When Cu(acac) adsorbed on Al-terminated θ-CuAl2(001) precovered with 10.9 O per nm² (1.83 nm² cell, acac: acetylacetonate) is calculated with rev-vdW-DF2 (remark: this method missed its lab check on clean surfaces; the surface itself rearranges; a bond is so stretched that an adsorbate may be little more than its pieces; the layer rearranges into a higher form than its reference, and a lower one may exist; an adsorbed state may be short-lived; the layer has a lower arrangement that the search missed; the clean surface's cell may differ in width), the change in adsorption energy relative to the clean surface (positive = weaker binding) is 0.21 eV.
When AlH3(N(CH3)3) adsorbed on Al/Ni-terminated NiAl(110) precovered with 2.4 acac per nm² (1.64 nm² cell, acac: acetylacetonate) is calculated with optB88-vdW//rev-vdW-DF2 (remark: the same calculation in rev-vdW-DF2 missed its lab check on clean surfaces; the clean surface's cell may differ in width), the change in adsorption energy relative to the clean surface (positive = weaker binding) is 0.05 eV.
When Ru(CH2C(CH)CH2) adsorbed on Ru(0001) precovered with 11.8 O per nm² (1.02 nm² cell) is calculated with r²SCAN+rVV10//rev-vdW-DF2 (remark: the same calculation in rev-vdW-DF2 missed its lab check on clean surfaces; it binds differently on the clean surface), the change in adsorption energy relative to the clean surface (positive = weaker binding) is 2.23 eV.
We ran rev-vdW-DF2 on H2 adsorbed on Mo(110) precovered with 10.7 O per nm² (1.12 nm² cell) (remark: this method missed its lab check on clean surfaces; it may split as it lands; the layer has a lower arrangement that the search missed) and found that its change in adsorption energy relative to the clean surface (positive = weaker binding) is 0.14 eV.
We ran r²SCAN+rVV10//rev-vdW-DF2 on RhCp(CO)2 adsorbed on Rh(111) precovered with 5.7 NH per nm² (1.57 nm² cell) (remark: the same calculation in rev-vdW-DF2 missed its lab check on clean surfaces; it may split as it lands; the slab's lower magnetic state isn't used) and found that its change in adsorption energy relative to the clean surface (positive = weaker binding) is 0.71 eV.
We ran optB88-vdW//rev-vdW-DF2 on HCl adsorbed on Ir(111) precovered with 7.8 Cl per nm² (1.03 nm² cell) (remark: the same calculation in rev-vdW-DF2 missed its lab check on clean surfaces; the search may have missed a lower arrangement of the layer; it binds differently on the clean surface) and found that its change in adsorption energy relative to the clean surface (positive = weaker binding) is 0.02 eV.